Calculated properties

When a dilute Cu solute in A15 Nb3Al (space group Pm-3n) is calculated with DFT-r2SCAN (remark: it replaces Al), the dissolution energy at saturation is 0.17 eV and the volume change is -3.0 Å³ per solute atom. We ran DD-RSH-CAM on N vacancy in MgMoN2 (space group P63/mmc) and found that its (+/0) charge transition level above the VBM is 0.18 eV, its (+/0) charge transition level below the CBM is 1.08 eV, its (0/-) charge transition level above the VBM is 0.51 eV and its (0/-) charge transition level below the CBM is 0.75 eV. When the neutral Cu vacancy in SrCu$_2$O$_3$ (space group Cmmm, No. 65) (Cu-rich) is calculated with DFT-r2SCAN, the ΔE$_f$ without atomic relaxation is 3.22 eV and the change in net magnetic moment is 1 μ_B. We ran r²SCAN+rVV10 with HSE06 band edges on O vacancy in C18H32CdN6O8 (space group C2) (site 4c at 0.04 0.62 0.17, in equilibrium with the phases into which the crystal would decompose) and found that its formation energy with the Fermi level at midgap is 1.95 eV. When a (100) slab of LaRh$_2$Ga$_2$ (space group P4/nmm, No. 129) (LaRh$_2$Ga$_2$-terminated, with LaRh$_2$Ga$_2$ beneath) is calculated with DFT-r2SCAN, the outward displacement of the outermost La atoms relative to the slab centre is -0.20 Å. When C on P's site in AlSiP3 (space group Pnma) (site 8d at 0.11 0.06 0.61, in the growth that favours it most) is calculated with r²SCAN with HSE06 band edges, the formation energy with the Fermi level at midgap is 1.98 eV. We ran DFT-HSE06 on interstitial O in LaNbO4 (space group I41/a) and found that its (2+/+) charge transition level above the VBM is 0.93 eV, its (2+/+) charge transition level below the CBM is 4.84 eV, its (+/0) charge transition level above the VBM is 1.03 eV, its (+/0) charge transition level below the CBM is 4.74 eV, its (0/2-) charge transition level above the VBM is 2.63 eV and its (0/2-) charge transition level below the CBM is 3.15 eV. When B vacancy (V$_{B}$) diffusion in α-B (path: the easiest) is calculated with HSE06 on a learned potential's paths, the migration barrier is 1.71 eV. When the S vacancy in Sr$_2$Bi$_2$O$_2$S$_3$ (space group C2/m, No. 12) (Wyckoff position 4i (0.37, 0, 0.29)) is calculated with DD-RSH-CAM (remark: further charges may be stable), the (2+/0) charge transition level above the VBM is 1.40 eV, the (2+/0) charge transition level below the CBM is 0.86 eV, the (0/2-) charge transition level above the VBM is 1.88 eV and the (0/2-) charge transition level below the CBM is 0.38 eV. We ran DFT-HSE06 on Zr on the La site in Ba$_2$LaTaO$_6$ (space group C2/m, No. 12) (remark: further charges may be stable) and found that its (+/0) charge transition level above the VBM is 5.10 eV and its (+/0) charge transition level below the CBM is 0.00 eV. When Hf on the Ga site adjacent to Zn on the Ga site in beta-Ga$_2$O$_3$ is calculated with DFT-HSE06, the binding energy (Fermi level at the host's own trapped hole's level, positive if bound) is -0.27 eV, the binding energy (Fermi energy at mid-gap, positive if bound) is 0.56 eV, the binding energy (Fermi energy at the conduction band edge, positive if bound) is 0.56 eV and the binding energy (neutral defects, positive if bound) is 3.76 eV. When Mn on Al's site in AlSb (space group F-43m) (in the growth that favours it most) is calculated with r²SCAN+rVV10 with HSE06 band edges, the charge-state -1 formation energy (E$_F$ at the VB maximum) is 1.34 eV and the charge-state -2 formation energy (E$_F$ at the VB maximum) is 3.72 eV. We ran DFT-r2SCAN on Al on the Y site adjacent to Ca on the Y site in cubic Y$_2$O$_3$ and found that its (0/-) charge transition level above the VBM is 0.59 eV. We ran r²SCAN+rVV10 with HSE06 band edges on Pm on the Ag site in AgGaTe$_2$ (space group I$\bar{4}$2d, No. 122) (remark: further charges may be stable; 4f levels left out) and found that its (2+/0) charge transition level above the VBM is 0.67 eV and its (2+/0) charge transition level below the CBM is 0.57 eV. When Ca on the Hf site adjacent to W on the Hf site in monoclinic HfO$_2$ (space group P2$_1$/c, No. 14) is calculated with DFT-HSE06 (remark: the host may rearrange around Ca_Hf–W_Hf(+3); the host may rearrange around Ca_Hf(0)), the binding energy (Fermi level at the host's own trapped hole's level, positive if bound) is 0.38 eV. When the (010) surface of NaMgF3 (space group Pnma) (ending in F over Mg, from the bulk band edges) is calculated with DFT-HSE06, the conduction band minimum below the vacuum level is 0.31 eV. We ran r²SCAN with HSE06 band edges on Mg on the Cu site in Cu$_3$POSe$_3$ (space group Cm, No. 8) (4b site (0.17, 0.28, 0.59)) and found that its (+/-) charge transition level above the VBM is 0.83 eV and its (+/-) charge transition level below the CBM is 0.44 eV. We ran DFT-r2SCAN on the (110) surface of Co7Ni (space group Fm-3m) (ending in half a plane of Co over Co3Ni) and found that its local magnetic moment of the topmost Co atoms is 2.05 μ_B and its local magnetic moment of the topmost Ni atoms is 0.83 μ_B. We ran DFT-HSE06 on a (11$\bar{2}$0) slab of cinnabar-type HgSe (Se-terminated, with 2 Hg beneath, from the bulk band edges) and found that its conduction band minimum below the vacuum level is 4.69 eV. When Mg on the La site in La$_3$ZnGaSe$_7$ (space group P6$_3$, No. 173) is calculated with r²SCAN+rVV10 with HSE06 band edges (remark: further charges may be stable), the 0–0 transition energy for electron capture starting from charge state 0 is 2.01 eV, the Franck-Condon shift d$_{FC}$ for capture of an electron by a center of charge 0 is 0.32 eV, the mean phonon energy E$_{ph}$ for capture of an electron by the 0 charge state is 21 meV, the lower bound on the electron–phonon coupling strength (Huang–Rhys S) for electron capture at defect charge 0 is 15.5, the classical activation energy for non-radiative electron capture by a centre of charge 0 is 2.18 eV and the emission peak energy for radiative electron capture in charge state 0 is 1.68 eV. We ran DFT-r2SCAN on interstitial Li diffusion in Si$_3$N$_4$ (β-phase, q=+1) (remark: this method missed its lab check) and found that its E$_{mig}$ for diffusion along [0 0 1] is 0.03 eV. When the (10-1) surface of La2MnVO6 (space group P21/c) (ending in O over O and O, from the bulk band edges) is calculated with r²SCAN+U, the ionization potential (IP) is 4.11 eV. When K on the Mo site in 2H-MoS$_2$ (space group P6$_3$/mmc, No. 194) is calculated with r²SCAN+rVV10 with HSE06 band edges (remark: further charges may be stable), the 300 K emission peak width (FWHM) for capture of a CBM electron by the -1 charge state is 0.22 eV. When Fe and Mn on each other's sites in tetragonal MnFeAs (space group P4/nmm) (charge: 0) is calculated with DFT-r2SCAN, the formation energy of a pair of neighbouring anti-site defects is 0.47 eV. When a (111) slab of half-Heusler MgCuBi (space group F$\bar{4}$3m, No. 216) (Bi-terminated, with Cu beneath and, on the other side, Mg-terminated, with Cu beneath) is calculated with DFT-r2SCAN, the mean specific surface energy is 0.89 J/m^2 and the half the trace of the mean surface stress tensor (tensile positive) is 1.5 N/m. When La on the Ca site in scheelite CaWO$_4$ is calculated with r²SCAN with HSE06 band edges (remark: further charges may be stable), the no. of unpaired e⁻ (charge +1) is 0.00 and the no. of unpaired e⁻ (charge 0) is 1. When a Cd-on-Al antisite in AgCd$_2$AlO$_4$ (space group I$\bar{4}$2m, No. 121) is calculated with DFT-HSE06, the (0/-) charge transition level above the VBM is 0.71 eV and the (0/-) charge transition level below the CBM is 0.65 eV. When a random mixed crystal of La$_{0.25}$Y$_{0.75}$AgSb$_2$ (space group P4/nmm, No. 129) is calculated with r²SCAN+rVV10, the volume is 24.8 Å³/atom. When a (10$\bar{1}$0) slab of rambergite (MnS) (MnS-terminated, with MnS beneath) is calculated with DFT-r2SCAN, the local magnetic moment of the topmost Mn atoms is 4.06 μ_B. When Ho on the La site in LaInS$_3$ (space group Pnma, No. 62) (defect formation energy minimized over growth conditions) is calculated with r²SCAN with HSE06 band edges, the formation energy with the Fermi level at midgap is 0.78 eV. We ran r²SCAN+rVV10 with HSE06 band edges on C on the As site in Ca$_8$AsP$_3$I$_4$ (space group R$\bar{3}$m, No. 166) (defect formation energy minimized over growth conditions) and found that its formation energy with the Fermi level at midgap is 1.57 eV. When a (10$\bar{1}$4) slab of CoMnO$_3$ (space group R$\bar{3}$, No. 148) (O-terminated, with 2 O beneath, from the bulk band edges) is calculated with DFT-HSE06, the ionization potential (IP) is 7.18 eV.